First-principles data

- EtCpH adsorbed on Al-terminated Ni2Al3(10-11), EtCpH: 1-ethylcyclopentadiene: r2SCAN+rVV10//rev-vdW-DF2 (remark: the same calculation in rev-vdW-DF2 missed its lab check on binding energies) harmonic Gibbs free energy of adsorption at 10 Pa and 200 °C -0.67 eV, harmonic Gibbs free energy of adsorption at 10 Pa and 300 °C -0.37 eV, harmonic Gibbs free energy of adsorption at 10 Pa and 400 °C -0.08 eV
- AlHCl2 adsorbed on Al-terminated NiAl(100): r2SCAN+rVV10//rev-vdW-DF2 (remark: the same calculation in rev-vdW-DF2 missed its lab check on binding energies) harmonic Gibbs free energy of adsorption at 10 Pa and 200 °C -1.47 eV, harmonic Gibbs free energy of adsorption at 10 Pa and 300 °C -1.22 eV, harmonic Gibbs free energy of adsorption at 10 Pa and 400 °C -0.96 eV
- Ru(tmm)(CO)3 adsorbed on Al/Ru-terminated RuAl(110), tmm: trimethylenemethane: r2SCAN+rVV10//rev-vdW-DF2 (remark: the same calculation in rev-vdW-DF2 missed its lab check on binding energies; a pose with a barely broken bond is lower; some starts fell apart, so it may be short-lived; the slab's lower magnetic state isn't used) harmonic Gibbs free energy of adsorption at 10 Pa and 200 °C -2.06 eV, harmonic Gibbs free energy of adsorption at 10 Pa and 300 °C -1.75 eV, harmonic Gibbs free energy of adsorption at 10 Pa and 400 °C -1.44 eV
- HI adsorbed on Al/Cu-terminated η2-CuAl (001) (b < c < a axis convention): rev-vdW-DF2 (remark: this method missed its lab check on binding energies; some starts fell apart, so it may be short-lived) harmonic Gibbs free energy of adsorption at 10 Pa and 200 °C 0.66 eV, harmonic Gibbs free energy of adsorption at 10 Pa and 300 °C 0.87 eV, harmonic Gibbs free energy of adsorption at 10 Pa and 400 °C 1.08 eV
- SiF3N(CH3)2 on Si-terminated ZrSi2(021) (cell axes c < a < b): optB88-vdW//rev-vdW-DF2 (remark: the same calculation in rev-vdW-DF2 missed its lab check on binding energies) harmonic Gibbs free energy of adsorption at 10 Pa and 200 °C 0.65 eV, harmonic Gibbs free energy of adsorption at 10 Pa and 300 °C 0.90 eV, harmonic Gibbs free energy of adsorption at 10 Pa and 400 °C 1.15 eV
- AlCl adsorbate on Al/Cu-terminated θ-phase CuAl2(101): r2SCAN+rVV10//rev-vdW-DF2 (remark: the same calculation in rev-vdW-DF2 missed its lab check on binding energies) harmonic Gibbs free energy of adsorption at 10 Pa and 200 °C -1.24 eV, harmonic Gibbs free energy of adsorption at 10 Pa and 300 °C -1.01 eV, harmonic Gibbs free energy of adsorption at 10 Pa and 400 °C -0.78 eV
- ZrF3 adsorbed on Al-terminated D023-ZrAl3(110): RPBE//rev-vdW-DF2 (remark: the same calculation in rev-vdW-DF2 missed its lab check on binding energies) harmonic Gibbs free energy of adsorption at 10 Pa and 200 °C -0.54 eV, harmonic Gibbs free energy of adsorption at 10 Pa and 300 °C -0.26 eV, harmonic Gibbs free energy of adsorption at 10 Pa and 400 °C 0.02 eV
- CH2CCHC(CH2)OH on a NiSi(010) surface terminated by both Ni and Si atoms (indexed with b < a < c): optB88-vdW//rev-vdW-DF2 (remark: the same calculation in rev-vdW-DF2 missed its lab check on binding energies) harmonic Gibbs free energy of adsorption at 10 Pa and 200 °C -1.83 eV, harmonic Gibbs free energy of adsorption at 10 Pa and 300 °C -1.52 eV, harmonic Gibbs free energy of adsorption at 10 Pa and 400 °C -1.20 eV
- adsorbed CH3CH2CH3 on Co/Si-terminated CoSi2(110): r2SCAN+rVV10//rev-vdW-DF2 (remark: the same calculation in rev-vdW-DF2 missed its lab check on binding energies) harmonic Gibbs free energy of adsorption at 10 Pa and 200 °C 0.66 eV, harmonic Gibbs free energy of adsorption at 10 Pa and 300 °C 0.88 eV, harmonic Gibbs free energy of adsorption at 10 Pa and 400 °C 1.09 eV
- cyclo[C(CH2)CHCHCHCH] adsorbed on Ir(100): RPBE//rev-vdW-DF2 (remark: the same calculation in rev-vdW-DF2 missed its lab check on binding energies) harmonic Gibbs free energy of adsorption at 10 Pa and 200 °C -1.19 eV, harmonic Gibbs free energy of adsorption at 10 Pa and 300 °C -0.89 eV, harmonic Gibbs free energy of adsorption at 10 Pa and 400 °C -0.59 eV
- CH3CHNH adsorbed on the Pt (111) facet: rev-vdW-DF2 (remark: this method missed its lab check on binding energies) harmonic Gibbs free energy of adsorption at 10 Pa and 200 °C -0.08 eV, harmonic Gibbs free energy of adsorption at 10 Pa and 300 °C 0.20 eV, harmonic Gibbs free energy of adsorption at 10 Pa and 400 °C 0.48 eV
- AlH2[CH3C(NCH3)2] adsorbate on the (111) facet of Cu, Me-amd: N,N'-dimethylacetamidinate: optB88-vdW//rev-vdW-DF2 (remark: the same calculation in rev-vdW-DF2 missed its lab check on binding energies; some starts fell apart, so it may be short-lived) harmonic Gibbs free energy of adsorption at 10 Pa and 200 °C 0.33 eV, harmonic Gibbs free energy of adsorption at 10 Pa and 300 °C 0.64 eV, harmonic Gibbs free energy of adsorption at 10 Pa and 400 °C 0.95 eV
- SiI4 on Si-terminated HfSi(210) (b < c < a setting): optB88-vdW//rev-vdW-DF2 (remark: the same calculation in rev-vdW-DF2 missed its lab check on binding energies; an adsorbate has partly split; a pose with a barely broken bond is lower; some starts fell apart, so it may be short-lived) harmonic Gibbs free energy of adsorption at 10 Pa and 200 °C -2.23 eV, harmonic Gibbs free energy of adsorption at 10 Pa and 300 °C -1.97 eV, harmonic Gibbs free energy of adsorption at 10 Pa and 400 °C -1.73 eV
- SiI2/MoSi2(110) (tetragonal phase, Mo/Si-terminated): rev-vdW-DF2 (remark: this method missed its lab check on binding energies; some starts fell apart, so it may be short-lived) harmonic Gibbs free energy of adsorption at 10 Pa and 200 °C -2.04 eV, harmonic Gibbs free energy of adsorption at 10 Pa and 300 °C -1.77 eV, harmonic Gibbs free energy of adsorption at 10 Pa and 400 °C -1.51 eV